First-principles data

formula; space group; method; remark; result
TiMoRu2As2; P21/m; DFT (r2SCAN); -; "density 9.25 g/cm³; energy above competing phases 38 meV/atom; cohesive energy 5.25 eV/atom; states at Fermi level 0.39 per eV per atom"
aluminum-doped 4H-SiC with a doping concentration of 10^20.25 cm⁻³, annealed at 1250 °C after growth at 2200 °C, an anion share of 1 and a hydrogen pressure of 10^−3 bar; -; r2SCAN; "hydrogen from H2 or its compound with the anion, whichever gives it the lower chemical potential; in holes, at the solubility limit"; log10 of the doping limit per cm³ 20.65